First-principles data

[HSE06] C on O's site with added H near the interface of amorphous HfO2 on amorphous InGa3Zn2O8, 0.1 Å into the amorphous HfO2 from interface 1 (remark: one site in one model; a metastable level; the glass itself may hold the carrier; includes a wider rearrangement of the stack; its depth differs with its charge; this method missed its lab check): transition level above valence band of amorphous InGa3Zn2O8 (+2/+1) = 2.76 eV
[HISS] V_O with added N near the a-Al₂O₃/a-InGa₃Zn₂O₈ interface, 0.4 Å into the amorphous Al2O3 from interface 2 (remark: one site in one model; the defect moves or rebonds away from this site; includes a wider rearrangement of the stack; an unsure charge correction; the same calculation in HSE06 missed its lab check): transition level above valence band of amorphous InGa3Zn2O8 (+5/+4) = 2.01 eV